Calculated properties

| Crystal | Case | Method | Remark | ⁷¹Ga quadrupole coupling constant (C_Q) [MHz] | Asymmetry η_Q of the quadrupole coupling tensor |
|---|---|---|---|---|---|
| glassy InGaZnO4 | Ga atom (bonded to 4 O; 2.92 Å from the defect) at an O vacancy holding one H (charge +1; as H on metal; the missing O was bonded to 1 In, 1 Ga and 1 Zn; nearest metals Zn at 1.9 Å, Ga at 2.0 Å, In at 2.2 Å, Ga at 2.6 Å and Ga at 2.9 Å) | r2SCAN | such values missed their lab check; a learned potential made the glass | -10.6 | 0.36 |